DFT results

Task: estimate the DFT-HSE06 result for N on O's site next to N on O's site in alpha-Al2O3 [R-3c] (charge +1, spin 1/2, about C1 symmetry, nucleus: N with 1 N at 1.42 Å and 3 Al at 1.93 to 2.05 Å, part of the defect and with the most spin).
Answer: ¹⁴N HFC principal value A_ii (lowest in magnitude) -8.51 MHz, ¹⁴N HFC principal value A_ii (second largest in magnitude) -9.10 MHz, largest-magnitude principal component of the nitrogen-14 hyperfine interaction 78.6 MHz and core-polarization contribution to the ¹⁴N isotropic hyperfine coupling constant -28.8 MHz

Task: estimate the r²SCAN+rVV10 result for the band of the bend of NH bonded to three Al (the 2nd highest in wavenumber of 4 such; one mode per cell) at the reacting site after the step N-H* + SiMe3(NMe2) → N-SiMe3* + HNMe2 on AlN(10-10), with one NH2 on each top Al and one H on each top N (0.9 nm² cell) (remark: not checked against measurements; the product may have lower forms).
Answer: per-cell infrared absorption intensity for light polarized normal to the surface 0.1 km/mol

Q: What does transition-state theory on optB88-vdW//r²SCAN+rVV10 give for the reaction O-H* + Hf(OtBu)4 → O-Hf(OtBu)3* + tBuOH (Hf(OtBu)4 = tetrakis(tert-butoxo)hafnium) on Cu2O(100) with bridging OH at an areal density of 5.6/nm², standing in for copper's native oxide (A = 1.43 nm², P = 10 Pa) (remark: r2SCAN+rVV10 missed its lab check on sticking probabilities; crowded by its periodic images)?
A: The log10(k_rev/s⁻¹) at 250 °C is 5.8 and the log10 of the reactive sticking coefficient at 250 °C is -0.1.

Task: estimate the r²SCAN+rVV10 result for one Kr atom in hydrogenated amorphous silicon carbide (SiC:H) with 42% H (modelled as Si40C44H60) (at one cell's lowest site, centred 2.82 Å from the nearest atom of the undisturbed glass, closest contact Kr to H 2.84 Å, at rest) (remark: the glass is a bond-switching model).
Answer: highest harmonic frequency of the guest (host atoms fixed) 60 cm⁻¹, 2nd highest harmonic frequency from the guest-only partial Hessian 40 cm⁻¹ and harmonic vibrational frequency of the guest's 3rd highest mode with the glass atoms frozen 30 cm⁻¹

Task: estimate the HSE06 on r²SCAN geometries result for a Zn atom (bonded to 4 O; to 5 O without the defect; 2.52 Å from the defect) at interstitial H (charge +1; as a hydroxyl; nearest metals In at 2.5 Å, Zn at 2.5 Å, Zn at 2.5 Å, Ga at 2.7 Å and Ga at 3.0 Å) in amorphous indium gallium zinc oxide with an atomic ratio of In:Ga:Zn = 3:1:2 (remark: such values missed their lab check; a learned potential made the glass).
Answer: C_Q(⁶⁷Zn) 15.8 MHz

Q: What does transition-state theory on r²SCAN+rVV10 give for MoCl5 adsorbed on a full inhibitor layer of trimethoxy(propyl)silane (bound by Si(nPr)(OMe)3 → SiC5H13O2* + CH2O* + ½ H2; 2.0 per nm²), less one molecule per cell, on clean (110) surface of molybdenum (simulation cell cross-section 1.54 nm²) (remark: not checked against measurements; with estimated vibrations)?
A: The Arrhenius activation energy for molecular desorption (400 °C) is 7.14 eV, the base-10 logarithm of the Arrhenius A factor for non-dissociative desorption in s⁻¹ at 400 °C is 18.1, the log10 of the rate constant for non-dissociative desorption in s⁻¹ at 250 °C is -50.7, the log10 of the rate constant for non-dissociative desorption in s⁻¹ at 400 °C is -35.4 and the log10 of the rate constant for non-dissociative desorption in s⁻¹ at 550 °C is -25.7.

Q: What does PBEsol on r²SCAN geometries give for substitutional Y on the Al site at the maximum of the generalized stacking fault energy (GSFE) curve for 1/6[11-2] slip on the (111) plane in aluminum (Al) [Fm-3m, cubic] (remark: not checked against measurements)?
A: The ΔE_seg (site adjacent to the fault plane, nearest position, negative = segregation favored) is -0.314 eV.

Q: What does PBEsol on rescaled r²SCAN geometries give for a self-supporting film (orientation (110), thickness 0.21 nm) of rhodium aluminide (RhAl) [Pm-3m, cubic] (1 monolayer, 300 K, transport along [1-10]) (remark: not checked against measurements)?
A: The ballistic conductance divided by width (G_b/W) is 3.43 G₀/nm, the ballistic conductance normalised to cross-sectional area is 1.27 ×10¹⁵ S/m², the per-area ballistic conductance ratio (G/A)/(G/A)_bulk is 2.99, the ratio of electrical conductivity to that of the bulk for a common constant relaxation time is 2.60 and the majority-spin fraction of the ballistic conductance is 48 %.

Q: What does scalar-relativistic r²SCAN give for an isolated S⁰–V⁰ atom pair (classical trajectories on the repulsive branch of the lowest potential curve found, S impinging on stationary V, laboratory impact energy) (remark: not checked against measurements)?
A: The stopping cross section due to elastic nuclear collisions at 163 eV is 240 eV Å², the stopping cross section due to elastic nuclear collisions at 489 eV is 434 eV Å², the stopping cross section due to elastic nuclear collisions at 1629 eV is 688 eV Å² and the stopping cross section due to elastic nuclear collisions at 4888 eV is 923 eV Å².

Task: estimate the PBEsol on rescaled r²SCAN geometries result for a self-supporting film (orientation (010), thickness 1.84 nm) of nickel monosilicide (NiSi) [Pnma, orthorhombic] (11-atomic-layer slab, ordered H adsorption on the top side at a coverage of 3.5 × 10¹⁴ atoms/cm², conduction along [100] at 300 K) (remark: not checked against measurements).
Answer: Sharvin conductance per width G_Sh/W at a Fermi-level offset of -0.2 eV 10.9 G₀/nm, Sharvin conductance per width G_Sh/W at a Fermi-level offset of -0.1 eV 11.5 G₀/nm, Sharvin conductance per width G_Sh/W at a Fermi-level offset of +0.1 eV 12.3 G₀/nm and Sharvin conductance per width G_Sh/W at a Fermi-level offset of +0.2 eV 12.3 G₀/nm

Task: estimate the PBEsol ΔSCF on r²SCAN+rVV10 geometries result for a C atom (in C5H13O2Si; bonded to 3 H and C) of the adsorbed product of the step N-H* + Si(nPr)(OMe)3 → N-Si(nPr)(OMe)2* + MeOH on β-Si3N4(0001) with 6.0 NH2 and 6.0 NH per nm² (coverage 0.67 per nm²) (remark: not checked against measurements; the product may have lower forms).
Answer: core-level C 1s binding-energy shift (relative to C bonded to 3 H and C in gaseous Si(nPr)(OMe)3) -1.05 eV

Task: estimate the HISS result for the oxygen vacancy (V_O) close to the interface of ZnO(11-20) with amorphous Al2O3 (0.5 Å into the ZnO from interface 1, total charge 0, reaction: the O vacancy + H2 → 2 H on its cations) (remark: one path at one site in one model; the H2 is bound to the site; not checked against measurements).
Answer: E_IS relative to neutral site + H2(g) 0.57 eV, relative energy of the transition state (zero: separated neutral site and H2 gas molecule) 1.35 eV and final-state energy, E_FS, with the bare neutral site and H2 in the gas phase as the energy zero -0.24 eV

Task: estimate the DFT-r2SCAN result for Cl at the Σ11 STGB (boundary plane (113), tilt axis [1-10]) in fcc Rh (dopant on Rh site, 8.35 dopant atoms/nm²).
Answer: minimum Cl-Rh distance 2.32 Å, shortest Cl-Cl contact 2.69 Å, Bader charge of the Cl solute -0.41 e and Δδ_n (normal expansion, relative to clean GB) 0.25 Å

Q: What does r²SCAN+rVV10 give for wurtzite-structure AlN containing 16.7 at.% zinc and 16.7 at.% titanium relative to total cations ((0001)-oriented film at -1% biaxial strain, single Al32Zn8Ti8N48 special quasirandom structure) (remark: not checked against measurements)?
A: The κ_⊥ (static, perpendicular to c, fixed strain) is 9.74 and the low-frequency dielectric constant for E ∥ c, clamped cell is 11.84.

Task: estimate the transition-state theory on HSE06-D3(BJ)//r²SCAN+rVV10 result for tricarbonyl(trimethylenemethane)ruthenium adsorbed on a full inhibitor layer of trimethoxy(propyl)silane (bound by Si(nPr)(OMe)3 + H* → SiC5H13O2* + CH4O; 1.6 per nm²), less one molecule per cell, on amorphous Ta2O5 film surface with an areal OH density of 4.7/nm² (A = 1.27 nm², P = 10 Pa) (remark: not checked against measurements; one patch of a glass that a learned potential made; the slab has a lower form; with estimated vibrations).
Answer: log₁₀ of the equilibrium fractional surface coverage of the undissociated molecule at 250 °C, reactions excluded -6.9

Task: estimate the HSE06 on r²SCAN geometries result for an O atom (bonded to 1 Ga and 3 Zn; 2.89 Å from the defect) at an O vacancy holding two H (charge +2; as one H on metal and a hydroxyl; the missing O was bonded to 1 In, 1 Ga and 1 Zn; nearest metals Ga at 2.1 Å, Zn at 2.5 Å, In at 2.7 Å, Zn at 3.3 Å and Ga at 3.5 Å) in amorphous In-Ga-Zn oxide (In:Ga:Zn = 1:3:6) (remark: such values missed their lab check; a learned potential made the glass).
Answer: ¹⁷O C_Q -1.42 MHz

Q: What does transition-state theory with Eckart tunneling on ωB97M-V//ωB97X-D3(BJ) give for the gas-phase reaction WCl5 + Si(OH)(OSiH3)3 → W(OH)Cl4 + SiCl(OSiH3)3 (second reactant: a molecular model of a lone silanol; surface modeled: silica) (remark: not checked against measurements; strong spin-orbit coupling is left out)?
A: The common logarithm of the high-pressure limiting rate coefficient in cm³ molecule⁻¹ s⁻¹ at 100 °C is -21.2, the common logarithm of the high-pressure limiting rate coefficient in cm³ molecule⁻¹ s⁻¹ at 200 °C is -20.4, the common logarithm of the high-pressure limiting rate coefficient in cm³ molecule⁻¹ s⁻¹ at 300 °C is -19.8 and the common logarithm of the high-pressure limiting rate coefficient in cm³ molecule⁻¹ s⁻¹ at 400 °C is -19.4.

Q: What does CCSD(T)//ωB97X-D3(BJ) give for gaseous InMe3(OH2) (name: aquatrimethylindium) (remark: not checked against measurements)?
A: The vertical ionization energy is 8.72 eV, the adiabatic ionization energy (AIE) is 7.57 eV, the adiabatic electron affinity EA_ad (anion fragments into a weakly bound complex) is 0.22 eV and the vertical detachment energy of the anion (weakly bound fragments) is 1.39 eV.

Task: estimate the r²SCAN on HSE06 geometries result for Zn_{Si}-Zn_{Si} in silicon-I (charge 0, spin 1, about D3d symmetry, nucleus: Si with 3 Si at 2.34 to 2.36 Å and 1 Zn at 2.38 Å, with the most spin, mean of 6 alike) (remark: the ground state is unsure; probably depends on the cell's size; the isotropic part lacks core polarization).
Answer: isotropic hyperfine interaction with the ²⁹Si nucleus -17.1 MHz and anisotropic part b of the silicon-29 hyperfine interaction (where A∥ = a + 2b) -6.66 MHz

Task: estimate the DFT-r2SCAN result for an O vacancy near the interface of Al2O3 on Si(001) (4.3 Å into the amorphous Al2O3 from interface 1, the upper (001) face of Si against Al2O3, at a site bonded to 3 Al) (remark: one site in one model; a metastable level in HSE06; includes a wider rearrangement of the stack; an unsure charge correction; the same calculation in HSE06 missed its lab check).
Answer: thermodynamic charge-state transition energy (+1/0) from the top of the silicon valence band 0.70 eV

Q: What does PBE0-D3(BJ)//ωB97X-D3(BJ) give for the gas-phase electron-impact dissociative ionization W(CO)4(NH3) + e⁻ → NH3⁺ + W(CO)4 + 2e⁻ (remark: not checked against measurements)?
A: The thermodynamic threshold energy at 0 K is 11.56 eV.

Q: What does B2GP-PLYP-D3(BJ)//ωB97X-D3(BJ) give for the gas-phase dissociation InH(NEt2) → In(NEt2) + H (remark: not checked against measurements)?
A: The BDE at 0 K is 0.88 eV.

Q: What does DFT-r2SCAN give for the Mo-doped (10-12)[1-210] symmetric tilt GB in hcp Ru (solute coverage of one atom per 0.69 nm²) (remark: not checked against measurements)?
A: The ΔE_seg,FS from substitutional bulk Ru, solute in as-cleaved position, negative if bound is -0.17 eV.

Task: estimate the HSE06 on r²SCAN geometries result for an O atom (bonded to 1 In, 1 Ga and 1 Zn; 3.77 Å from the defect) at an O vacancy (charge 0; the missing O was bonded to 2 In and 1 Ga; nearest metals In at 2.2 Å, In at 2.3 Å, Ga at 2.9 Å, In at 3.0 Å and Zn at 3.4 Å) in amorphous indium gallium zinc oxide with an atomic ratio of In:Ga:Zn = 2:3:1 (remark: such values missed their lab check; a learned potential made the glass; it may ionize in a larger cell).
Answer: ¹⁷O C_Q 6.37 MHz